DFT results

At the HSE06@PBE level, AlNbO4 (space group #15) shows a calculated Eg^dir of 4.909 eV.